Simulation summary

formula  system  functional  remark  Zn···O separation of the attacked centre and the leaving atom [Å]  separation between the Zn under attack and the incoming molecule's F [Å]  F–H distance (F from the molecule, H the transferred atom) [Å]  distance between the leaving-group oxygen and the transferring hydrogen [Å]
Zn₂SiO₄ glass  reaction Zn-O + HF → Zn-F + H-O of one molecule with one Zn-O bond, at one 1.95 Å bond picked as typical, with the attacked Zn bonded to 4 O, and the leaving O to 1 Si and 2 Zn at angles of 109° and 135° to the bond, with the molecule beside it, before it reacts  r2SCAN+rVV10  a learned potential made the glass  1.95  4.12  1.03  2.80